Computed values

r2SCAN meta-GGA predicts that a S atom occupying a N lattice site (SN) (site 7 of 8) in ordered Ge₁.₅Si₁.₅N₄ [Pm] (1/16 substitution) has a lattice parameter a of 7.809 Å, a lattice parameter b of 3.074 Å, a c of 7.891 Å, a doped-site bond distance d_avg, averaged over the 3 nearest neighbours of 2.218 Å and a relative change in volume per atom of 4.854 %.

DFT-LDA predicts that a neutral missing Au atom (VAu) in NaAuF₄ [I4/mcm] (24-atom supercell) (remark: doubtful) has a total spin magnetic moment of the cell of 1.002 Bohr magnetons.

GGA-PBE predicts that Cd3SiO5 [P4/nmm] has a lattice parameter a of 6.924 Å and a c of 5.075 Å. In experiments on it, a = 6.835, c = 4.954 Å.

SevenNet-l3i5 (machine-learned potential) gives a sheet of CrI3 a formation energy from the elements of -0.54 eV/atom.

PBE+D3(BJ)-ATM+SOC gives PtSb2 [P-3m1] a mean density of states in a window of roughly ±0.2 eV centred on E_F of 0.593 states/eV per atom and a mean carrier speed at the Fermi energy of 8.020 10⁵ m/s.

HSE06 hybrid DFT gives ordered Hf₀.₂₅Ti₀.₇₅O₂ [Cm] a calculated largest energy gap near the Fermi level of 4.484 eV and a calculated energy of the lowest unoccupied state relative to the highest occupied state of 4.484 eV.

r2SCAN+rVV10 gives a N atom occupying a Se lattice site (NSe) (site 1 of 3) in TaMoSe₃Te [P3m1] (1/12 substitution) (remark: doubtful: it includes the strain energy of another functional's geometry) a ΔE_sub of -0.09 eV.

GGA-PBEsol predicts that a (112̄0)-oriented CaIn₂P₂ surface [P6₃/mmc] (8.0 Å thick layer) has an EA of 3.62 eV.

r2SCAN+D3(BJ)-ATM gives a (110)-oriented TiAgAl₂ surface [P4/mmm] (10.2 Å thick layer) a mean density of states in a window of roughly ±0.2 eV centred on E_F of 0.601 states/eV per atom.

GGA-PBEsol predicts that Li₂SnF₆ [P3̄1m] has a calculated energy band gap of 5.32 eV.

GGA-PBE gives a (110)-oriented EuSrO₂ surface [P4/mmm] (10.3 Å thick layer) an average nearest-neighbour interatomic distance of 2.466 Å, a film thickness (nucleus to nucleus) of 7.840 Å and a shortest interatomic distance of 2.361 Å.

DFT-LDA predicts that a (112̄0)-oriented CdHg₂S₃ surface [P3m1] (6.2 Å thick layer) (remark: doubtful: it includes the strain energy of another functional's geometry) has a surface energy per unit area of 0.45 J m-2.

GGA-PBE gives anatase-type SnO₂ a bulk modulus K of 139 GPa. Experiment gives SnO2 (rutile, P42/mnm) a bulk modulus of 211.73 GPa (298 K, isothermal, Hill average from single-crystal constants, ultrasonic pulse).

rev-vdW-DF2 gives neutral antisite Pb on the Te sublattice (PbTe) in SnPbSeTe [P4/nmm] (32-atom supercell) a mean radial displacement of the defect's first coordination shell (positive outward) of -0.032 Å and a max. displacement of host atoms of 0.094 Å.

DFT-LDA predicts that TiMoN2 [P-3m1] has a mean density of states in a window of roughly ±0.4 eV centred on E_F of 0.333 states/eV per atom.

SevenNet-0 (machine-learned potential) gives Bi₄O₄IBr₃ [Pm] a bulk modulus K of 19 GPa.